DFT results

| crystal | space group | case | method | remark | result |
|---|---|---|---|---|---|
| (10-10) trigonal Cs2SrMnBr6 surface | P-3m1 | 13.3 Å thick layer | r2SCAN | - | maximum atom-resolved spin moment 4.615 Bohr magnetons |
| IrO2 | P42/mnm | Cr substituting for Ir, 1 in 8 | PBEsol | doubtful | substitutional energy -3.3 eV |
| monoclinic ordered Cd0.2Hg0.4Zn0.4Se | Cm | Mn(Zn) center (site 1 of 2), sublattice concentration 1/6 | PBE0-1/3 | - | calculated largest energy gap near the Fermi level 2.015 eV; calculated occupied-unoccupied gap 2.015 eV; M_tot per cell 5 Bohr magnetons; maximum atom-resolved spin moment 4.606 Bohr magnetons |
| cubic LiZrNiIn | F-43m | neutral V(Zr) center, 32-atom simulation cell, with respect to the elemental phases | PBEsol | - | E_form 2.0 eV |
| MgAg2Sn | P4/mmm | Al substituting for Sn, 1 in 8 | r2SCAN | - | cell length a 4.274 Å; unit-cell edge length c 4.191 Å; mean distance between the dopant and its 12 nearest neighbours 2.930 Å; change in cell volume per atom -1.231 % |
| rhombohedral ordered In0.75Ga0.25P0.25Sb0.75 | R3m | Se(P) center, sublattice concentration 1/4 | r2SCAN | - | electronic density of states near the Fermi level (within about 0.4 eV) 0.120 states/eV per atom |
| Ge3Si4C3 | Cm | - | r2SCAN | - | formation energy from the elements 0.2 eV/atom |
| rhombohedral BaNiCu2 | R-3m | Fe(Cu) center, sublattice concentration 1/16 | r2SCAN+rVV10 | doubtful: it includes the strain energy of another functional's geometry | substitutional energy 0.5 eV |
| Hf3Cu | P4/mmm | (110) surface, 8.8 Å film | HSE06 | - | calculated energy gap 0.0 eV |
| V3Ru | Cmcm | - | r2SCAN | - | formation energy from the elements -0.3 eV/atom |
| Tl2ZnSiTe4 | I-42m | - | PET-OMat-S (machine-learned potential) | - | mean atomic volume 32 Å³/atom |
| (110) tetragonal Sc3Ru2Ni surface | P4/mmm | 6.7 Å thick layer | vdW-DF3-opt2 | doubtful: it includes the strain energy of another functional's geometry | surface energy 2.1 J/m2 |
| rhombohedral BaIn2O4 | R-3m | - | r2SCAN | - | mass density 5.922 g/cc; mean nearest-neighbour distance 2.121 Å; average distance from Ba to its 6 nearest neighbors 2.643 Å |
| InCrS3 | - | Cl(S) center (next to 1 Cr and 2 In) in a sheet, sublattice concentration 1/12 | vdW-DF-C09 | - | M_tot per cell 13 Bohr magnetons; maximum atom-resolved spin moment 3.609 Bohr magnetons |
| Mo3GaSe3 | P63/m | Pb substituting for Ga, 1 in 4 | vdW-DF3-opt2 | doubtful: it includes the strain energy of another functional's geometry | substitutional energy 0.3 eV |
| monoclinic ordered W0.5Mo0.5STe | Pm | - | r2SCAN+rVV10 | - | formation energy from the elements -0.6 eV/atom |
| trigonal CoAuSn2 | P-3m1 | - | r2SCAN-L | - | electronic density of states near the Fermi level (within about 0.4 eV) 0.588 states/eV per atom |
| MnFe | P-3m1 | (10-10) surface, 4.2 Å film | PBEsol+DMFT | - | calculated energy gap 0.0 eV |
| orthorhombic Nb3GaC | Cmcm | - | optB88-vdW | - | electronic density of states near the Fermi level (within about 0.4 eV) 0.461 states/eV per atom |
| rhombohedral Cs4AsI | R-3m | neutral V(As) center, 24 atoms per supercell | r2SCAN | - | average outward relaxation of the first-neighbor shell around the defect 0.210 Å; greatest distance moved by any host atom 0.229 Å |
| tetragonal Al2Se2Te | I4_1md | Bi(Se) center, sublattice concentration 1/16 | HSE06 | - | calculated largest energy gap near the Fermi level 1.859 eV; calculated occupied-unoccupied gap 0.739 eV; M_tot per cell 1 Bohr magnetons; maximum atom-resolved spin moment 0.234 Bohr magnetons |
| (010) monoclinic AgZnInSe3 surface | Cm | 4.1 Å thick layer | PBEsol | - | ionization potential (IP) 5.5 eV |
| orthorhombic Ca5AuSi2 | Fmmm | Na(Ca) center (site 2 of 3), sublattice concentration 1/20 | PBEsol | - | substitutional energy 1.0 eV |
| tetragonal CsLiMgS2 | I-4m2 | neutral V(Cs) center, 25-atom simulation cell, with respect to the elemental phases | r2SCAN+D4 | - | E_form 4.3 eV |
| (100) tetragonal HfRuPdGa surface | I-4m2 | 4.2 Å thick layer | optB88-vdW | doubtful: it includes the strain energy of another functional's geometry | surface energy 1.8 J/m2 |
| (110) tetragonal SrZrPt2 surface | P4/mmm | 9.6 Å thick layer | HISS | - | work function 3.0 eV |
| CoNiAs | Pnma | (010) surface, 7.0 Å film | r2SCAN | - | calculated energy gap 0.0 eV |
| tetragonal Ta2NbCo2Cu | I4/mmm | - | HSE06 | - | calculated energy gap 0.0 eV |
| tetragonal Mg4IrZn | I4/mcm | Co(Ir) center, sublattice concentration 1/8 | TM | - | electronic density of states near the Fermi level (within about 0.4 eV) 0.425 states/eV per atom |
| (010) monoclinic SrCa5S6 surface | C2/m | 12.1 Å thick layer | PBEsol | - | ionization potential (IP) 4.5 eV |
| hexagonal Ti3Ni2Au3 | P-62m | Sc(Ti) center, sublattice concentration 1/9 | optB88-vdW | doubtful: the average over energy may be far from the value at the Fermi level itself, and can even change the other way | electronic density of states near the Fermi level (within about 0.4 eV) 0.843 states/eV per atom |
| tetragonal Ti2PtSi2 | P4/mbm | - | HSE06 | - | calculated energy gap 0.0 eV |